Q: What does r2SCAN+rVV10 give for Ta4MoSe10 [P-3m1, trigonal]?
A: The theoretical band gap is 0.00 eV.

Q: What does Boltzmann equation in r2SCAN give for Ag2PdO3 [Cm] (temperature: 300)?
A: The mean lattice thermal conductivity at 300 K by the Boltzmann equation in r2SCAN is 3.11 W/(m K), the lattice thermal conductivity in its worst direction at 300 K by the Boltzmann equation in r2SCAN is 2.60 W/(m K), the ratio of the best direction's lattice thermal conductivity to the worst's at 300 K by the Boltzmann equation in r2SCAN is 1.49, the mean width of the phonons, as a share of their frequency, at 300 K by the Boltzmann equation in r2SCAN is 2.01 % and the share of the lattice thermal conductivity that is tunnelling between modes at 300 K by the Boltzmann equation in r2SCAN is 5.93 %.

Q: What does DFT (r2SCAN) give for LaNb3O8 [Amm2, orthorhombic]?
A: The contrast of the reflectance between polarisations at 633 nm is 48 points, the mean ε2 of the transitions between bands from 800 to 2500 nm is 1.2, the mean absorption of a small sphere in water from 700 to 1350 nm is 21.4 μm² per μm³ and the mean absorption of a small sphere in water from 400 to 700 nm is 9.7 μm² per μm³.

Q: What does DFT (r2SCAN) give for Y3CN [Imm2, orthorhombic]?
A: The volume is 19.2 Å³ per atom.

Task: estimate the DFT (r2SCAN) result for Sr6Tl2Ga9Al6Ge31 [R32].
Answer: lowest optical vibration -15 cm⁻¹ and highest vibration at Γ, without the longitudinal shift 322 cm⁻¹

Task: estimate the r2SCAN+rVV10 result for a BiZnAlS4(112) slab [P4/nnc, tetragonal].
Answer: surface energy 0.46 J/m²

Task: estimate the DFT (r2SCAN) result for a KNa3Ta4Si8O28(100) slab [P1, triclinic] (remark: perhaps lowered by a distortion).
Answer: surface energy 0.96 J/m²

Q: What does DFT (r2SCAN) give for Zr6InSb [Pm-3, cubic]?
A: The bulk modulus is 105 GPa.

Q: What does r2SCAN with the coupling to phonons give for YC [C2/m]?
A: The Sommerfeld coefficient γ in r2SCAN, with any correction for spin-orbit coupling is 4.71 mJ/(mol K²).

Q: What does r2SCAN+rVV10 give for Cu2ZrIn [Fm-3m, cubic]?
A: The formation energy is -0.29 eV per atom.

Task: estimate the DFT (r2SCAN) result for a CdZnGe2As4(103) slab [I-4, tetragonal].
Answer: surface energy 0.69 J/m²

Q: What does r2SCAN+rVV10 give for (C2H6)(CH4)(HCl)2(PBrF2) [P-1, triclinic]?
A: The shear modulus is 2 GPa and the Young's modulus is 6 GPa.